Calculated properties

* MgLa12Al3 (P4/mmm), neutral aluminum vacancy (V_Al) (site 1 of 2), vs. pure elements, 32 atoms/cell: r²SCAN energy of formation 2.65 eV
* Ti6SnGePt (P-6): r²SCAN mean density of states in a window of roughly ±0.4 eV centred on E_F 0.943 states/eV per atom, formation energy referenced to the P-62m phases of Ti6Ge2Pt and Ti6Sn2Pt -6.373 meV atom⁻¹
* Ga2B5N6As (Cm), neutral nitrogen vacancy (V_N) (site 5 of 6), vs. pure elements, 42 atoms/cell: GGA-PBEsol energy of formation 2.68 eV
* LaRhBN (P4/nmm), (001) surface, 22.4 Å film: r²SCAN surface energy σ 1.05 J m⁻²